{"compound": "InGa₂Al₂As₄P", "space_group": "No. 8", "method": "HSE06@PBE", "theoretical electronic band gap [eV]": 1.44}
{"compound": "Pd4SnPbGe2", "space_group": "Cc", "method": "PET-OMAD-S (machine-learned potential)", "ΔH_f [eV/atom]": -0.47}
{"compound": "W2S3Se", "space_group": "P3m1", "system": "V substituting for W (next to 6 S), under +1% of biaxial strain in the (0001) plane, 1 in 8", "method": "PBE+D3(BJ)", "a-axis length [Å]": 3.216, "lattice parameter c [Å]": 12.10, "average distance from the impurity site to the 6 nearest atoms [Å]": 2.367, "ΔV_atom/V_atom [%]": -1.278}
{"compound": "AgBiAsI(112̄0) surface", "space_group": "No. 160", "system": "6.2 Å thick", "method": "PBE", "WF [eV]": 4.20}
{"compound": "Al₈As₇Bi", "space_group": "No. 25", "system": "Al_As× (site 3 of 5), 32-atom host supercell", "method": "TPSS", "remark": "doubtful: the moment doesn't fit the electron count, so bands are partly filled on this k-mesh", "theoretical largest spacing between adjacent energy levels near the Fermi level [eV]": 0.326, "theoretical occupied-unoccupied gap [eV]": 0.000}
{"compound": "B-niobium pentoxide", "space_group": "No. 15", "system": "Vac_Nb×, 28-atom host supercell", "method": "PBE", "total magnetization of the cell [Bohr magnetons]": 5}
{"compound": "CaInSb", "space_group": "R3m", "method": "PBEsol", "theoretical electronic band gap [eV]": 0.00}
{"compound": "Ga₂PAs", "space_group": "No. 156", "system": "Cd_Ga (site 1 of 6), site fraction 1/18", "method": "PBEsol", "substitutional energy [eV]": 1.17}
{"compound": "rubidium hexafluorosilicate (Rb₂SiF₆)", "space_group": "No. 225", "system": "(110) slab, 12.2 Å thick", "method": "PBE", "ionization potential [eV]": 7.96}
{"compound": "Ga₄Te₃S", "space_group": "No. 156", "system": "Fe_Ga (site 1 of 4), -2% (0001) epitaxial strain, dopant fraction 1/16", "method": "PBE+D3(BJ)", "remark": "doubtful: the moment doesn't fit the electron count, so bands are partly filled on this k-mesh", "total magnetization of the cell [Bohr magnetons]": 4.316, "highest spin moment of any atom [Bohr magnetons]": 3.035}
{"compound": "HfPdAl(110) surface", "space_group": "No. 216", "system": "4.3 Å thick", "method": "PBEsol", "theoretical electronic band gap [eV]": 0.00}
{"compound": "Co₂NiSi₆(112̄0) surface", "space_group": "No. 164", "system": "3.8 Å thick", "method": "PBE", "WF [eV]": 4.68}